PBE gives CoNiO2 (R-3m) (-1.2% biaxial strain in the (0001) plane) a net magnetic moment μ of 0.25 Bohr magnetons per atom. PBE predicts that an atomically thin sheet of VSeTe (under an in-plane biaxial strain of -0.5%) has a net magnetic moment μ of 0.33 Bohr magnetons per atom.